DFT results

Compound & Symmetry & Case & Functional & Remark & Result \\
\hline
α-cristobalite SiO2(101) with 4.9 single silanols per nm² & - & surface O atom (bonded to H, and to Si of the adsorbate; accepting an H bond from O, donating an H bond to O; 0.9 Å above the adsorbate-free surface's top heavy atom) beside reacted SiF2 (turned into F2HOSi (with OH from the slab, on Si)), coverage 0.61 per nm² & r2SCAN on r2SCAN+rVV10 geometries & other products may be lower & Bader charge of O (ground state) -1.48 e; Bader charge of O (with the core hole, counting its charge) -0.87 e \\
monoclinic HfO2 & P21/c & interstitial Ag, charge +3 & r2SCAN meta-GGA & - & Bader charge of O (one atom 3.4 Å from the defect's centre) -1.35 e; Bader charge of O (mean over 2 atoms 4.2 Å from the defect's centre) -1.33 e \\
sapphire (aluminum oxide) & - & substitutional Ca on the Al site, charge -1 & r2SCAN meta-GGA & - & Bader charge of O (mean over 2 atoms 4.2 Å from the defect's centre) -1.67 e \\